{"formula": "freestanding monolayer h-BN with CH3 at the N site", "xc": "r2SCAN+rVV10", "remark": "the same atoms are lower as another defect; one charge is never the lowest in HSE06 (negative U); such values missed their lab check", "charge-state transition level (−/0) referenced to the VBM [eV]": 5.86, "absolute (0/-1) transition level (vacuum level = 0) [eV]": -0.18}
{"formula": "O interstitial in amorphous In-Zn-O (In:Zn = 1:3)", "case": "at a site where it rests at charge 0 as a peroxide ion, with O bonded to Zn at 1.99 Å, In at 2.20 Å, In at 2.52 Å, and O bonded to Zn at 1.95 Å, In at 2.14 Å", "xc": "DFT-HSE06", "remark": "a learned potential made the glass; not checked against measurements, and a related check on crystals missed; one site in one model", "charge-state transition level (2−/0) referenced to the VBM [eV]": 1.74}
{"formula": "hexagonal CdSe", "case": "bromine incorporated on the selenium sublattice", "xc": "DD-RSH-CAM + a hydrogenic model with r2SCAN's band mass", "remark": "spin-orbit coupling matters here, and is left out; this method missed its lab check", "charge-state transition level (0/+) referenced to the VBM [eV]": 2.09, "charge-state transition level (0/+) under the CBM [eV]": 0.02}
{"formula": "4H-SiC", "sg": "No. 186", "case": "boron incorporated on the carbon sublattice, at the k site of C, total magnetic moment 1 μ_B for q = 0 and 0 μ_B for q = -1", "xc": "DFT-HSE06", "charge-state transition level (−/0) referenced to the VBM [eV]": 0.60, "charge-state transition level (−/0) under the CBM [eV]": 2.54, "experimental value": "SiC (4H, P63mc): defect level above the valence band 647 meV (for B, acceptor, hexagonal site, photoluminescence)"}
{"formula": "α-Al2O3", "sg": "No. 167", "case": "cadmium incorporated on the aluminum sublattice, total magnetic moment 2 μB for q = +1 and 1 μB for q = 0", "xc": "HISS", "remark": "this method missed its lab check", "charge-state transition level (0/+) referenced to the VBM [eV]": 1.17, "charge-state transition level (0/+) under the CBM [eV]": 8.27}
{"formula": "alpha-quartz SiO2", "sg": "No. 154", "case": "yttrium incorporated on the silicon sublattice, ground-state configuration in each charge state", "xc": "HSEsol", "remark": "not checked against measurements", "charge-state transition level (−/0) referenced to the VBM [eV]": 1.48, "linear pressure coefficient of ε(0/-1) − E_VBM [meV/GPa]": 73, "pressure coefficient of EC − ε(0/-1) [meV/GPa]": 31}
{"formula": "monoclinic HfO2", "sg": "No. 14", "case": "nitrogen incorporated on the oxygen sublattice, ground-state configuration in each charge state", "xc": "DFT-r2SCAN", "remark": "not checked against measurements", "charge-state transition level (2+/4+) referenced to the VBM [eV]": 0.43, "linear pressure coefficient of ε(+4/+2) − E_VBM [meV/GPa]": -18, "pressure coefficient of EC − ε(+4/+2) [meV/GPa]": 23}
{"formula": "MgO", "sg": "Fm-3m", "case": "Tc on Mg's site, in its lowest form at each charge", "xc": "DFT-HSE06", "remark": "not checked against measurements", "charge-state transition level (0/+) referenced to the VBM [eV]": 4.10, "linear pressure coefficient of ε(+1/0) − E_VBM [meV/GPa]": 0, "pressure coefficient of EC − ε(+1/0) [meV/GPa]": 64}
{"formula": "monoclinic ZrO2", "case": "rhodium incorporated on the zirconium sublattice", "xc": "DD-RSH-CAM", "remark": "less sure for a partly filled d or f shell", "charge-state transition level (0/+) referenced to the VBM [eV]": 1.70, "charge-state transition level (0/+) under the CBM [eV]": 4.59, "charge-state transition level (−/0) referenced to the VBM [eV]": 2.24, "charge-state transition level (−/0) under the CBM [eV]": 4.05, "charge-state transition level (2−/−) referenced to the VBM [eV]": 4.42, "charge-state transition level (2−/−) under the CBM [eV]": 1.87}
{"formula": "Pt_Se in free-standing monolayer 2H-MoSe2", "xc": "dielectric-dependent range-separated hybrid r2SCAN", "remark": "depends on the cell's size; a charge is only barely stable; such values missed their lab check", "charge-state transition level (0/+) referenced to the VBM [eV]": 0.09, "charge-state transition level (0/+) under the CBM [eV]": 2.35, "absolute (+1/0) transition level (vacuum level = 0) [eV]": -5.90}
{"formula": "rutile SnO2", "sg": "No. 136", "case": "strontium incorporated on the tin sublattice", "xc": "DFT-HSE06", "remark": "the host's gap may be too narrow", "charge-state transition level (+/2+) referenced to the VBM [eV]": 0.57, "charge-state transition level (+/2+) under the CBM [eV]": 2.29, "charge-state transition level (−/+) referenced to the VBM [eV]": 0.76, "charge-state transition level (−/+) under the CBM [eV]": 2.10, "charge-state transition level (2−/−) referenced to the VBM [eV]": 1.13, "charge-state transition level (2−/−) under the CBM [eV]": 1.73}
{"formula": "an adatom of Y on free-standing monolayer InSe", "xc": "r2SCAN+rVV10", "remark": "such values missed their lab check", "charge-state transition level (+/2+) referenced to the VBM [eV]": -0.06, "charge-state transition level (+/2+) under the CBM [eV]": 2.13, "absolute (+2/+1) transition level (vacuum level = 0) [eV]": -6.33}
{"formula": "wurtzite GaN", "sg": "P63mc", "case": "Pd on Ga's site, net spin 3 μB at charge 0 and 2 μB at charge -1", "xc": "HISS", "remark": "this method missed its lab check", "charge-state transition level (−/0) referenced to the VBM [eV]": 2.20, "charge-state transition level (−/0) under the CBM [eV]": 1.85}
{"formula": "zinc-blende GaP", "sg": "F-43m", "case": "Fe on Ga's site", "xc": "r2SCAN with HSE06 band edges", "remark": "less sure for a partly filled d or f shell; this method missed its lab check", "charge-state transition level (−/0) referenced to the VBM [eV]": 0.95, "charge-state transition level (−/0) under the CBM [eV]": 1.31, "charge-state transition level (2−/−) referenced to the VBM [eV]": 1.87, "charge-state transition level (2−/−) under the CBM [eV]": 0.39, "experimental value": "GaP (F-43m): defect level above the valence band 0.82 eV (for Fe, acceptor, one of two levels), defect level below the conduction band 0.26 eV (for Fe, acceptor, one of two levels), defect level above the valence band 0.7 eV (for Fe, 300 K, acceptor, Fe3+/Fe2+ transition, approximate photoionisation threshold, optical absorption onset), defect level below the conduction band 0.26 eV (for Fe, second acceptor, substitutional, DLTS)"}
{"formula": "HfZrO4", "sg": "P21", "case": "Ga on Zr's site, an ordered alloy", "xc": "r2SCAN with HSE06 band edges", "remark": "may be too deep; the host's gap may be too narrow; the carriers probably lie mostly on the host's atoms; this method missed its lab check", "charge-state transition level (−/+) referenced to the VBM [eV]": 1.05, "charge-state transition level (−/+) under the CBM [eV]": 4.66}
{"formula": "interstitial Cu inside the layer in free-standing monolayer 2H-MoTe2", "xc": "rev-vdW-DF2", "remark": "such values missed their lab check", "charge-state transition level (0/+) referenced to the VBM [eV]": 0.44, "charge-state transition level (0/+) under the CBM [eV]": 0.67, "absolute (+1/0) transition level (vacuum level = 0) [eV]": -4.64, "charge-state transition level (−/0) referenced to the VBM [eV]": 1.02, "charge-state transition level (−/0) under the CBM [eV]": 0.09, "absolute (0/-1) transition level (vacuum level = 0) [eV]": -4.06}